1. Ti6Mo2CuNi3 in I4mm: r2SCAN+rVV10 (remark: doubtful: the cell and its end members may not have kept one structure) E_mix (ref. Ti3MoCu2 and Ti3MoNi2, both P4/mmm) 2.893 meV per atom
2. Ti3MoCuNi in I4/mmm: PET-OMat-S (machine-learned potential) (remark: doubtful: the cell and its end members may not have kept one structure) E_mix (ref. Ti3MoCu2 and Ti3MoNi2, both P4/mmm) -0.552 meV per atom